bare Pt(111), one impact of a neutral 4 eV Xe atom, incident at 45° from the normal, on a line that passes 0.92 Å from Pt at the top and 1.05 Å from Pt at the top, slab at 0 K, depths below the host's highest atom, negative above it | r2SCAN molecular dynamics (remark: one trajectory, not a mean) | net potential-energy increase ΔEp after 1.3 fs: -0.05 eV | net potential-energy increase ΔEp after 27.2 fs: -0.09 eV | net potential-energy increase ΔEp after 53.7 fs: -0.12 eV | net potential-energy increase ΔEp after 80.2 fs: -0.06 eV | net potential-energy increase ΔEp after 107.2 fs: 0.26 eV | net potential-energy increase ΔEp after 136.1 fs: 1.22 eV
clean W(110), one impact of a neutral 25 eV Ar atom, incident along the normal, on a line that passes 1.57 Å from W at the top and 1.69 Å from W at the top, slab at 0 K, depths below the host's highest atom, negative above it | r2SCAN molecular dynamics (remark: one trajectory, not a mean) | net potential-energy increase ΔEp after 1.2 fs: -0.03 eV | net potential-energy increase ΔEp after 7.1 fs: 0.05 eV | net potential-energy increase ΔEp after 13 fs: 0.47 eV | net potential-energy increase ΔEp after 19.1 fs: 1.82 eV | net potential-energy increase ΔEp after 25.4 fs: 5.57 eV | net potential-energy increase ΔEp after 33 fs: 15.64 eV
H-passivated Si(100)-2×1 (one H on every dimer atom) after H-to-Br exchange at an areal density of 3.4 nm⁻², recoil ejection of Br from the surface, kick along the outward normal to the Br atom, which has 1 Br-Si bond to the surface and is outermost, 1.18 nm² cell at 0 K, one trajectory after a recoil of 5.018 eV | r2SCAN molecular dynamics | net potential-energy increase ΔEp after 16.19 fs: 0.78 eV | net potential-energy increase ΔEp after 31.59 fs: 1.63 eV | net potential-energy increase ΔEp after 53.59 fs: 2.69 eV | net potential-energy increase ΔEp after 77.79 fs: 3.50 eV | net potential-energy increase ΔEp after 110.79 fs: 3.88 eV
(0001) face of graphite, one impact of a neutral 14 eV Ar atom, incident at 60° from the normal, on a line that passes 1.79 Å from C at the top and 1.37 Å from C at the top, slab at 0 K, depths below the host's highest atom, negative above it | r2SCAN molecular dynamics (remark: one trajectory, not a mean) | net potential-energy increase ΔEp after 1.3 fs: -0.03 eV | net potential-energy increase ΔEp after 9.2 fs: 0.02 eV | net potential-energy increase ΔEp after 17.1 fs: 0.20 eV | net potential-energy increase ΔEp after 25.1 fs: 0.64 eV | net potential-energy increase ΔEp after 33.3 fs: 1.61 eV | net potential-energy increase ΔEp after 42 fs: 2.66 eV